Ca2MnFeO5 (Pnma): calculated and measured properties

Néel temperature. Experiment gives 407 K (brownmillerite, approximate, Gy-type order). Calculations give 429 K with r²SCAN, 307 K with r²SCAN+U fit to orders, Monte Carlo and 319 K with r²SCAN+U+rVV10 fit to orders, Monte Carlo.